Calculated properties

crystal & case & functional & remark & result \\
\hline
reaction Ir(MeCp)(chd)* → Ir(MeCp)* + chd* on Ir(211) precovered with 7.7 O per nm² & 1.82 nm² cell, chd: 1,3-cyclohexadiene & harmonic transition-state theory on r²SCAN+rVV10//rev-vdW-DF2 & the same calculation in rev-vdW-DF2 missed its lab check on clean surfaces' barriers; the barrier may be far too high, as the path may not begin at the reactant's lowest pose; any barrier to entering the layer is left out; DFT didn't follow the whole path; may be too fast, as any rise to the separated fragments isn't counted & log10 of the reaction probability per collision from the gas (300 °C, if the layer doesn't block it) 0.0 \\
reaction TiCpCl3* → Ti(cyclo[CCHCHCHCH])Cl3* + H* on Si-terminated C54-TiSi2(111) precovered with 17.6 Ti per nm² & 1.36 nm² cell & harmonic transition-state theory on RPBE//rev-vdW-DF2 & only an estimate, as no saddle converged; may be too fast, as any rise to the separated fragments isn't counted; further bonds break past the saddle & log10 of the reaction probability per collision from the gas (300 °C) 0.0 \\
reaction Co(tmeda)Cl2* → Co(CH3N(CH2)CH2CH2N(CH3)CH3)Cl2* + H* on Si-terminated CoSi2(111) precovered with 6.1 I per nm² & 1.49 nm² cell, tmeda: tetramethylethylenediamine & harmonic transition-state theory on rev-vdW-DF2 & this method missed its lab check on clean surfaces' barriers; the layer rearranges into a higher form than its reference, and a lower one may exist; the search may have missed a lower arrangement of the layer; the barrier may be too low, as DFT didn't follow the whole path; may be too fast, as any rise to the separated fragments isn't counted & log10 of the reaction probability per collision from the gas (300 °C, if the layer doesn't block it) -10.2 \\
the reaction HCOOH* → HCO* + OH* on Mo(110) precovered with 2.3 (Cp) per nm² & 1.75 nm² cell & harmonic transition-state theory on rev-vdW-DF2 & this method missed its lab check on clean surfaces' barriers; any barrier to entering the layer is left out & log10 of the reaction probability per collision from the gas (300 °C, if the layer doesn't block it) 0.0 \\
SiHCl3(ads) → SiCl3(ads) + H(ads) on Si-terminated NbSi2(10-12), CH3O-precovered at 3.9 nm⁻² & 1.53 nm² cell & harmonic transition-state theory on rev-vdW-DF2 & this method missed its lab check on clean surfaces' barriers; the saddle is mainly another motion than the bond's breaking; may be too fast, as any rise to the separated fragments isn't counted & log10 of the reaction probability per collision from the gas (300 °C, if the layer doesn't block it) -1.8 \\
reaction Ru(dmbd)(CO)3* → Ru(CO)3* + dmbd* on Ru(10-15) precovered with 11.8 H per nm² & 1.69 nm² cell, dmbd: 2,3-dimethylbutadiene & harmonic transition-state theory on optB88-vdW//rev-vdW-DF2 & the same calculation in rev-vdW-DF2 missed its lab check on clean surfaces' barriers; DFT didn't follow the whole path; may be too fast, as any rise to the separated fragments isn't counted & log10 of the reaction probability per collision from the gas (300 °C, if the layer doesn't block it) 0.0 \\
SiH2I2* scission to SiH2I* + I* on Si-terminated IrSi (011) (axis convention b < a < c) precovered by 19.1 Ir nm⁻² & 1.57 nm² cell & harmonic transition-state theory on rev-vdW-DF2 & this method missed its lab check on clean surfaces' barriers; the surface itself rearranges; the saddle is mainly another motion than the bond's breaking & log10 of the reaction probability per collision from the gas (300 °C) 0.0 \\
reaction TiCpCl3* → Ti(cyclo[CCHCHCHCH])Cl3* + H* on Al-terminated γ-TiAl(110) precovered with 7.3 Cl per nm² & 1.37 nm² cell & harmonic transition-state theory on optB88-vdW//rev-vdW-DF2 & the same calculation in rev-vdW-DF2 missed its lab check on clean surfaces' barriers; the surface itself rearranges; counts from the reactant's rearranged layer; the top may be too high, as its layer is in a higher form than the reactant's; the search may have missed a lower arrangement of the layer; may include a further rebuilding of the surface; the layer is metastable; any barrier to entering the layer is left out; may be too fast, as any rise to the separated fragments isn't counted & log10 of the reaction probability per collision from the gas (300 °C, if the layer doesn't block it) -5.2 \\